Simulation summary

compound, space group, theory, remark, highest phonon wavenumber at q = 0 (without LO–TO splitting) [cm⁻¹]
BiSbSTe2, R3m, MACE-MPA-0+D3(BJ) (machine-learned potential), without LO-TO splitting, 221